DFT results

At the r2SCAN+rVV10 level, a single quintuple layer of Ga2SSe2 in the α-In2Se3 type with S-Ga-Se-Ga-Se atomic sheets from the bottom (the polar form is the one with its fourfold metal below, uniform polarization reversal at fixed lattice, at the transition state) (remark: not checked against measurements) shows a min. Ga-S bond length (Ga CN 6) of 2.35 Å, a longest Ga–S bond length (6-fold coordinated Ga) of 2.41 Å, a min. Ga-Se bond length (Ga CN 6) of 2.39 Å, a longest Ga–Se bond length (6-fold coordinated Ga) of 3.20 Å, a min. Ga-Se bond length (Ga CN 4) of 2.31 Å and a longest Ga–Se bond length (4-fold coordinated Ga) of 2.45 Å.